DFT results

We ran r2SCAN+U on Ba4Mn4SiO3(PO4)(P2O7)3 (P1) and found that its mean atomic volume is 13.2 Å³ per atom.